DFT results

[hybrid DFT (HSE06)] rhombohedral Cs1 Er1 S2 (R-3m, No. 166), biaxial ε∥ = -2.4%, (0001) plane: net magnetization = 0.8 Bohr magnetons per atom
[DFT-LDA] rhombohedral As2Se3 (arsenic triselenide) (R-3m, No. 166), +3.6% biaxial (0001) strain at constant perpendicular cell length: total energy per atom referenced to zero strain = 25.37 meV atom⁻¹, mean in-plane stress (negative in compression) = 4.912 GPa